DFT results

Formula  Space group  Functional  Minimum optical phonon frequency ω_min at the Γ point (imaginary modes negative) [cm-1]
B2NP  R3m  PET-OMAD-S (machine-learned potential)  289.4